Simulation summary

HISS gives near-interfacial O_i defect in an a-HfO2/a-In3GaZn2O8 stack (5.9 Å into the amorphous HfO2 from interface 1, bonded to 2 Hf + 1 O at charge +2, bonded to 3 Hf at charge -2) (remark: one site in one model; a metastable level in HSE06; includes a wider rearrangement of the stack; the defect moves or rebonds away from this site; not converged with the cell's size; the same calculation in HSE06 missed its lab check) an E(-1/-2) − E_V, with E_V of amorphous In3GaZn2O8 of 1.59 eV.

HSE06 gives V_O near the a-Al2O3/a-In3GaZn2O8 interface (0.4 Å into the amorphous In3GaZn2O8 from interface 1) (remark: one site in one model; a metastable level; the glass itself may hold the carrier; this method missed its lab check) an E(+1/0) − E_V, with E_V of amorphous In3GaZn2O8 of 2.04 eV.